First-principles data

CH<sub>3</sub>C(CH<sub>2</sub>)CH<sub>3</sub>(ads) → CH<sub>3</sub>C(CH<sub>2</sub>)CH<sub>2</sub>(ads) + H(ads) on the Mo(321) surface
functional: harmonic transition-state theory on r2SCAN+rVV10//rev-vdW-DF2
remark: the same calculation in rev-vdW-DF2 missed its lab check on barriers
decadic logarithm of the forward rate coefficient in s⁻¹ at 200 °C: 10.9
decadic logarithm of the forward rate coefficient in s⁻¹ at 300 °C: 11.2
decadic logarithm of the forward rate coefficient in s⁻¹ at 400 °C: 11.4
300 °C reverse rate constant per site at unit coverages, log10(k/s⁻¹): 1.4
log10 of the reaction probability per incident gas molecule at 300 °C: 0.0

the reaction H2* → 2 H* on Ru(0001) precovered with 1.3 dmbd per nm², 1.59 nm² cell, dmbd: 2,3-dimethylbutadiene
functional: harmonic transition-state theory on RPBE//rev-vdW-DF2
decadic logarithm of the forward rate coefficient in s⁻¹ at 200 °C: 13.0
decadic logarithm of the forward rate coefficient in s⁻¹ at 300 °C: 13.1
decadic logarithm of the forward rate coefficient in s⁻¹ at 400 °C: 13.1
300 °C reverse rate constant per site at unit coverages, log10(k/s⁻¹): 6.9
log10(s<sub>r</sub>) at 300 °C, with s<sub>r</sub> the reactive sticking coefficient without blocking by the layer: -0.2